With r²SCAN, we obtain for OsO2Cl in P4/mmm a largest atomic magnetic moment of 0.43 Bohr magnetons, a magnetisation μ_0M of 0.00 T, a magnitude of the spin polarisation of the Fermi-level density of states of 0.0 % and an energetic preference for ferromagnetism over the lowest-lying alternative ordering of -11 meV per magnetic atom.